First-principles data

ZrPd3Hg4 (I4/mmm)
functional: MACE-MPA-0 (machine-learned potential)
K_0: 99 GPa

monoclinic Ti2Co3IrPt2 (C2/m)
functional: DFT (PBEsol)
K_0: 184 GPa